First-principles data

According to MACE-MPA-0+D3(BJ) (machine-learned potential), monoclinic CdHgSeTe₃Zn₂ (Cm) has a formation energy from the elements of -0.34 eV/atom.
According to r²SCAN+D4, InGa2Sb3 (C2/m) has a formation energy from the elements of -0.11 eV/atom.
At the HSE06 level, trigonal CaCd₂Sn₂Sr (P3m1) shows a formation energy from the elements of -0.57 eV/atom.
According to rev-vdW-DF2, rhombohedral Fe₂MnNi (R3̄m) (remark: doubtful: it includes the strain energy of another functional's geometry) has a formation energy from the elements of 0.21 eV/atom.
At the HSE06 level, orthorhombic LaPtRh (Imma) (remark: doubtful: it includes the strain energy of another functional's geometry) shows a formation energy from the elements of -1.04 eV/atom.
According to SevenNet-0 (machine-learned potential), trigonal C₃Ta₂V₄ (P3m1) has a formation energy from the elements of -0.50 eV/atom.
According to PBEsol, monoclinic Ge₃Pt₂Si (Pm) has a formation energy from the elements of -0.41 eV/atom.
According to r²SCAN+rVV10, monoclinic CuGaLa (C2/m) has a formation energy from the elements of -0.48 eV/atom.
At the PBEsol level, PdRh2Pt (I-4m2) shows a formation energy from the elements of 0.02 eV/atom.
According to LDA, cubic CuHfPtZn (F4̄3m) (remark: doubtful: it includes the strain energy of another functional's geometry) has a formation energy from the elements of -0.54 eV/atom.
At the rMS-RPBEl level, rhombohedral CdSe₂Te₃Zn₄ (R3m) shows a formation energy from the elements of -0.48 eV/atom.
According to LDA, trigonal GeSSe₃Sn (P3m1) (remark: doubtful: it includes the strain energy of another functional's geometry) has a formation energy from the elements of -0.25 eV/atom.
According to HSE06, orthorhombic AgCoIrNi (Pmm2) has a formation energy from the elements of 0.13 eV/atom.
According to PBEsol, orthorhombic AlN₂Nb₂V (Imm2) has a formation energy from the elements of -0.76 eV/atom.
At the MS-PBEl level, Ti2TaAl5 (Pmmm) shows a formation energy from the elements of -0.37 eV/atom.
At the r²SCAN+D3(BJ) level, trigonal AlAsGeSe (P3m1) shows a formation energy from the elements of -0.45 eV/atom.